PBEsol gives Li₄Co₃OF₈ in Cm, no. 8 (-2% biaxial strain parallel to (100)) a net magnetic moment μ of 0.6 μ_B/atom.
PBE+D3(BJ) predicts that ZnSn₃O₄ in I4mm, no. 107 (-2% uniaxial strain parallel to [001]) has an effective mass of electrons of 0.32 m₀.